Simulation summary

Meep, on r²SCAN predicts that Ru2ScZr (Fm-3m) (gap: HSE06, wavelength: 365, period: 100, width: 30, height: 200) has a wire-grid polarizer transmittance at 365 nm of 51 %.
Meep, on r²SCAN with the gap of G₀W₀@r²SCAN gives Cu2HgO4 (I41/a) (gap: G0W0, wavelength: 365, period: 100, width: 30, height: 150) a wire-grid polarizer transmittance at 365 nm of 64 %.